Computed values

* RaHN (I4mm, no. 107), neutral nitrogen vacancy (V_N), pure-element reservoirs, 24-atom supercell: DFT (r2SCAN) ΔE_f 1.76 eV
* MgSc2Au4In (R-3m), neutral In-on-Au antisite (next to 6 Au, 1 In, 3 Mg and 4 Sc), 32-atom cell, from the pure elements: vdW-DF3-opt1 (remark: doubtful: it includes the strain energy of another functional's geometry) ΔE_f 0.78 eV
* ruthenium iridium oxide (RuIrO4) (Cmmm, no. 65), neutral ruthenium-on-iridium antisite defect (Ru_Ir), pure-element reservoirs, 24-atom supercell: optB86b-vdW (remark: doubtful: it includes the strain energy of another functional's geometry) ΔE_f -0.78 eV
* Hf2Zr2S3Se5 (P1), neutral S vacancy (site 2 of 3), 48-atom cell, from the pure elements: DFT (LDA) (remark: doubtful: it includes the strain energy of another functional's geometry) ΔE_f 3.24 eV
* Sn5Ge2Si9 (P1), neutral Si-on-Ge antisite (next to 1 Ge, 1 Si and 2 Sn), 32-atom cell, from the pure elements: DFT (r2SCAN) ΔE_f 0.05 eV
* Au5SiSb (P4/mmm, no. 123), neutral interstitial nitrogen atom (N_i), pure-element reservoirs, 28-atom supercell: DFT (PBEsol) ΔE_f 2.32 eV
* intermetallic PtNiCu2Al6 (P3m1, no. 156), neutral copper vacancy (V_Cu) (next to 8 Al and 3 Pt), pure-element reservoirs, 30-atom supercell: MS1 (remark: doubtful: it includes the strain energy of another functional's geometry) ΔE_f 0.85 eV
* Y10Sn3As3 (P-62m), neutral As vacancy, 32-atom cell, from the pure elements: DFT (r2SCAN) ΔE_f 4.64 eV
* iridium boride (Ir3B2) (Fdd2, no. 43), neutral iridium vacancy (V_Ir) (site 2 of 2), 30-atom supercell, B-rich conditions: hybrid DFT (HSE06) (remark: doubtful: it includes the strain energy of another functional's geometry) ΔE_f 2.05 eV
* Al3PAsSb (C222_1, no. 20), neutral interstitial phosphorus (P_i), pure-element reservoirs, 24-atom supercell: DFT (PBEsol) (remark: doubtful: it relaxed to a cell whose proportions differ from the given one's by over 8%) ΔE_f 2.40 eV
* InGa3Se3S, neutral Se vacancy (next to 3 Ga) in a sheet, 48-atom cell, from the pure elements: DFT (r2SCAN) ΔE_f 3.18 eV
* iron copper bismuth oxide (FeCuBi2O6) (R3, no. 146), neutral bismuth vacancy (V_Bi) (site 2 of 2), pure-element reservoirs, 40-atom supercell: DFT (PBEsol) (remark: not the ground state; doubtful) ΔE_f 3.60 eV